{"compound": "BaHfCuAs3", "space_group": "No. 63", "method": "r²SCAN", "wavelength (dip in reflectance) [nm]": 540, "reflectance (dip in reflectance) [%]": 35}
{"compound": "Cs3AcU2S9", "space_group": "P-3m1", "method": "r2SCAN shifted to the HSE06 gap + spin-orbit coupling", "refractive index at 589 nm (across c)": 2.65, "refractive index at 589 nm (along c)": 2.90}
{"compound": "BaEuFe2O5", "space_group": "No. 123", "method": "HSE", "calculated band gap [eV]": 0.0}
{"compound": "La2PTe", "space_group": "R3m", "method": "r2SCAN+rVV10", "absorption of a small sphere in water (400 to 700 nm) [μm²/μm³]": 6.8, "absorption of a small sphere in water (700 to 1350 nm) [μm²/μm³]": 8.6}
{"compound": "Li2SiO3", "space_group": "No. 36", "method": "r2SCAN shifted to the HSE06 gap", "refractive index at 589 nm (along a)": 1.60, "refractive index at 589 nm (along b)": 1.58, "refractive index at 589 nm (along c)": 1.59, "observed": "refractive index = 1.591 (single crystal, at 589 nm, in the basal plane), refractive index = 1.599 (at 589 nm, along c)"}
{"compound": "Bi6MnSe10", "space_group": "No. 166", "method": "r2SCAN+rVV10", "nearest neighbours (Mn–Se) [Å]": 2.76, "nearest neighbours (Bi–Se) [Å]": 2.84}
{"compound": "Lu3Mn3Ga2Si", "space_group": "P-62m", "method": "r²SCAN", "nearest neighbours (Mn–Si) [Å]": 2.59, "nearest neighbours (Mn–Ga) [Å]": 2.73, "nearest neighbours (Lu–Si) [Å]": 2.89}
{"compound": "MnAu3Al2", "space_group": "No. 65", "method": "r²SCAN", "mean Bader basin volume (Mn) [Å³]": 11.4, "mean Bader basin volume (Au) [Å³]": 23.7, "mean Bader basin volume (Al) [Å³]": 7.2}
{"compound": "Al2V2O7", "space_group": "No. 15", "method": "r2SCAN+U shifted to the HSE06 gap", "refractive index at 589 nm (at 38° from c)": 1.95, "refractive index at 589 nm (along b)": 2.03, "refractive index at 589 nm (at 21° from a)": 2.86}
{"compound": "Sr3Ni6As4P2", "space_group": "No. 71", "method": "r²SCAN", "plasma frequency [eV]": 3.28, "rms Fermi velocity [×10⁵ m/s]": 3.44, "resistivity times mean free path [×10⁻¹⁶ Ω m²]": 17.2, "lowest plasma frequency [eV]": 2.18, "highest plasma frequency [eV]": 4.36, "resistivity times mean free path along best axis [×10⁻¹⁶ Ω m²]": 9.80}
{"compound": "Ca2TiO4", "space_group": "No. 14", "method": "r2SCAN shifted to the HSE06 gap", "refractive index at long wavelengths": 1.88, "electronic permittivity": 3.55, "refractive index at 589 nm": 1.92, "birefringence at long wavelengths": 0.055, "birefringence at 589 nm": 0.059, "Abbe number": 39}
{"compound": "hexagonal Y3Ge5", "space_group": "No. 190", "method": "r²SCAN", "electrons per atom (filled shells, Y 4d)": 2.2, "band centre from the Fermi level (filled shells, Y 4d) [eV]": -2.44, "electrons per atom (filled shells, Ge 4s)": 1.4, "band centre from the Fermi level (filled shells, Ge 4s) [eV]": -8.69, "electrons per atom (filled shells, Ge 4p)": 2.8, "band centre from the Fermi level (filled shells, Ge 4p) [eV]": -3.14}
{"compound": "CaGa3Ge", "space_group": "No. 8", "method": "r²SCAN", "unscreened plasma energy of free electrons [eV]": 4.65, "least unscreened plasma energy over polarisations [eV]": 3.06, "lowest plasmon [eV]": 13.37, "sunlight absorbed by an opaque piece [%]": 40, "daylight through a 10 nm film [%]": 14, "width of hyperbolic range [eV]": 0.04}
{"compound": "AgTaO3", "space_group": "No. 62", "method": "r2SCAN shifted to the HSE06 gap", "onset of direct absorption at 1 per μm [eV]": 3.40, "calculated onset above band gap [eV]": 0.01, "onset of direct absorption at 10 per μm [eV]": 3.71, "direct absorption at 589 nm [per μm]": 0.00, "efficiency of an ideal solar cell 0.5 μm thick by direct absorption [%]": 1.7}
{"compound": "Sc2NTe", "space_group": "R-3m", "method": "r²SCAN", "reflectance (450 nm) [%]": 35, "reflectance (550 nm) [%]": 35, "reflectance (633 nm) [%]": 33, "reflectance (650 nm) [%]": 33}
{"compound": "Ag2Au8Ge", "space_group": "P4/mmm", "method": "r²SCAN", "reflectance (450 nm) [%]": 52, "reflectance (550 nm) [%]": 70, "reflectance (633 nm) [%]": 84, "reflectance (650 nm) [%]": 85}